Compound & Symmetry & System & Theory & Remark & Result \\
\hline
orthorhombic FeMg$_{5}$Cd & Ama2 & - & PBEsol+DMFT & not the ground state & largest lasting moment of a d shell in the paramagnet 1.521 μB; largest instantaneous moment of a d shell 2.055 μB; mass enhancement of the quasiparticles 2.557 \\
triclinic C$_{12}$H$_{12}$Cl$_{4}$N$_{2}$Ni & P$\bar{1}$ & at the lattice parameters of C$_{12}$H$_{12}$Cl$_{4}$N$_{2}$Pd & PBEsol+DMFT & - & largest lasting moment of a d shell in the paramagnet 1.522 μB; largest instantaneous moment of a d shell 1.615 μB \\
MAX-phase V$_{2}$GaC & - & - & PBEsol+DMFT & - & largest lasting moment of a d shell in the paramagnet 0.126 μB; largest instantaneous moment of a d shell 1.794 μB; mass enhancement of the quasiparticles 1.212 \\
TaCoNi2Al4 & P4/mmm & - & PBEsol+DMFT & - & largest lasting moment of a d shell in the paramagnet 0.467 μB; largest instantaneous moment of a d shell 1.501 μB; mass enhancement of the quasiparticles 1.449 \\
Zr2FeCoNi2GaAl & Pmm2 & - & PBEsol+DMFT & - & largest lasting moment of a d shell in the paramagnet 0.765 μB; largest instantaneous moment of a d shell 1.832 μB; mass enhancement of the quasiparticles 1.731 \\
trigonal dicobalt carbide & P$\bar{3}$1m & at the lattice parameters of Co$_{2}$N & PBEsol+DMFT & - & largest lasting moment of a d shell in the paramagnet 0.251 μB; largest instantaneous moment of a d shell 1.456 μB; mass enhancement of the quasiparticles 1.605 \\
cubic Ba$_{2}$MgRhO$_{6}$ & Fm$\bar{3}$m & - & PBEsol+DMFT & not the ground state & largest lasting moment of a d shell in the paramagnet 1.562 μB; largest instantaneous moment of a d shell 2.079 μB \\
MnRh2SeO8 & P2/m & on the lattice of MnRh2TeO8 & PBEsol+DMFT & - & largest lasting moment of a d shell in the paramagnet 2.882 μB; largest instantaneous moment of a d shell 3.099 μB \\
SrFe2Se6 & P-31m & at 0.5 GPa & PBEsol+DMFT & - & largest lasting moment of a d shell in the paramagnet 1.303 μB; largest instantaneous moment of a d shell 2.090 μB; mass enhancement of the quasiparticles 2.476 \\
tetragonal FePdP & P4/nmm & - & PBEsol+DMFT & - & largest lasting moment of a d shell in the paramagnet 0.579 μB; largest instantaneous moment of a d shell 1.758 μB; mass enhancement of the quasiparticles 1.589 \\
tetragonal FeNi$_{4}$In$_{5}$ & P4/mmm & - & PBEsol+DMFT & - & largest lasting moment of a d shell in the paramagnet 1.683 μB; largest instantaneous moment of a d shell 2.198 μB; mass enhancement of the quasiparticles 2.717 \\
orthorhombic Mn$_{3}$Cu$_{2}$Cd$_{3}$ & Immm & - & PBEsol+DMFT & - & largest lasting moment of a d shell in the paramagnet 3.709 μB; largest instantaneous moment of a d shell 3.795 μB \\
tetragonal CrPt & P4/mmm & -3% strain applied along the [001] axis & PBEsol+DMFT & - & largest lasting moment of a d shell in the paramagnet 2.193 μB; largest instantaneous moment of a d shell 2.904 μB \\
YFeB & P4/nmm & - & PBEsol+DMFT & - & largest lasting moment of a d shell in the paramagnet 0.442 μB; largest instantaneous moment of a d shell 1.760 μB; mass enhancement of the quasiparticles 1.336 \\
tetragonal ordered W$_{1.5}$Mo$_{0.5}$CuCo$_{5}$ & P4/mmm & - & PBEsol+DMFT & - & largest lasting moment of a d shell in the paramagnet 0.526 μB; largest instantaneous moment of a d shell 1.768 μB; mass enhancement of the quasiparticles 1.572 \\
rhombohedral CrTi$_{5}$ZrN$_{7}$ & R3m & - & PBEsol+DMFT & - & largest lasting moment of a d shell in the paramagnet 1.935 μB; largest instantaneous moment of a d shell 2.453 μB \\
TiRe2S4Se2 & P3m1 & at 1 GPa & PBEsol+DMFT & - & largest lasting moment of a d shell in the paramagnet 0.099 μB; largest instantaneous moment of a d shell 1.501 μB; mass enhancement of the quasiparticles 1.024 \\
hexagonal Ba$_{2}$PtNiSb$_{2}$ & P$\bar{6}$m2 & - & PBEsol+DMFT & - & largest lasting moment of a d shell in the paramagnet 0.526 μB; largest instantaneous moment of a d shell 0.997 μB; mass enhancement of the quasiparticles 2.220 \\
V2MoSe6 & P-6m2 & - & PBEsol+DMFT & - & largest lasting moment of a d shell in the paramagnet 0.590 μB; largest instantaneous moment of a d shell 1.865 μB; mass enhancement of the quasiparticles 1.629 \\
tetragonal Pt$_{4}$NiCu$_{3}$ & P4/mmm & +1.5% strain applied along the [100] axis & PBEsol+DMFT & - & largest lasting moment of a d shell in the paramagnet 0.434 μB; largest instantaneous moment of a d shell 1.084 μB; mass enhancement of the quasiparticles 1.335 \\
tetragonal Os$_{4}$FeGa$_{5}$ & P4/mmm & - & PBEsol+DMFT & - & largest lasting moment of a d shell in the paramagnet 0.898 μB; largest instantaneous moment of a d shell 1.919 μB; mass enhancement of the quasiparticles 1.399 \\
cubic TiMnCoGa & F$\bar{4}$3m & -1.6% equibiaxial strain in (001) & PBEsol+DMFT & - & largest lasting moment of a d shell in the paramagnet 1.175 μB; largest instantaneous moment of a d shell 2.124 μB; mass enhancement of the quasiparticles 1.905 \\
hexagonal Mn$_{3}$ZnGe$_{2}$ & P6/mmm & - & PBEsol+DMFT & - & largest lasting moment of a d shell in the paramagnet 1.784 μB; largest instantaneous moment of a d shell 2.522 μB; mass enhancement of the quasiparticles 4.282 \\
hexagonal Nb$_{2}$Fe$_{3}$Co & P6$_{3}$/mmc & under an applied pressure of 8 GPa & PBEsol+DMFT & - & largest lasting moment of a d shell in the paramagnet 0.523 μB; largest instantaneous moment of a d shell 1.857 μB; mass enhancement of the quasiparticles 1.541 \\
B20 manganese monosilicide & - & - & PBEsol+DMFT & - & largest lasting moment of a d shell in the paramagnet 0.631 μB; largest instantaneous moment of a d shell 1.943 μB; mass enhancement of the quasiparticles 1.772 \\
monoclinic AlNbCN & C2/m & - & PBEsol+DMFT & - & largest lasting moment of a d shell in the paramagnet 0.063 μB; largest instantaneous moment of a d shell 1.632 μB; mass enhancement of the quasiparticles 1.070 \\
tetragonal iron mononitride & I4/mmm & - & PBEsol+DMFT & - & largest lasting moment of a d shell in the paramagnet 1.906 μB; largest instantaneous moment of a d shell 2.471 μB; mass enhancement of the quasiparticles 4.058 \\
tetragonal AuNiP & P4/nmm & - & PBEsol+DMFT & - & largest lasting moment of a d shell in the paramagnet 0.066 μB; largest instantaneous moment of a d shell 0.991 μB; mass enhancement of the quasiparticles 1.155 \\
hexagonal Ti$_{3}$IrCu$_{2}$Al$_{3}$ & P$\bar{6}$2m & under an applied pressure of 12 GPa & PBEsol+DMFT & - & largest lasting moment of a d shell in the paramagnet 0.184 μB; largest instantaneous moment of a d shell 1.625 μB; mass enhancement of the quasiparticles 1.155 \\
L21 MnCo$_{2}$Si & - & - & PBEsol+DMFT & - & largest lasting moment of a d shell in the paramagnet 3.275 μB; largest instantaneous moment of a d shell 3.479 μB \\
rhombohedral V$_{3}$Cr$_{3}$Ge$_{2}$ & R32 & - & PBEsol+DMFT & - & largest lasting moment of a d shell in the paramagnet 0.152 μB; largest instantaneous moment of a d shell 1.972 μB; mass enhancement of the quasiparticles 1.266 \\
tetragonal Fe$_{5}$GaGe$_{2}$ & I4/mmm & - & PBEsol+DMFT & - & largest lasting moment of a d shell in the paramagnet 2.277 μB; largest instantaneous moment of a d shell 2.558 μB \\